Calculated properties

crystal, system, method, remark, Si 2p3/2 XPS binding energy referred to the vacuum level of the surface before adsorption and calibrated to a single measured peak [eV], binding energy offset of the silicon 2p3/2 photoemission peak from the substrate's own peak [eV]
amorphous SiO2 with 4.1 OH groups/nm², "surface Si atom (bonded to 3 O, and to C of the adsorbate; 1.2 Å below the adsorbate-free surface's top heavy atom) beside reacted C2H2 (inserted into a surface Si-O bond), surface coverage 0.69 nm⁻²", PBEsol ΔSCF on r²SCAN+rVV10 geometries, "its lab check passed, but had no case like this; one small patch, and a learned potential made the glass; the surface is metastable, as it has a lower form; other products may be lower", 108.12, -0.47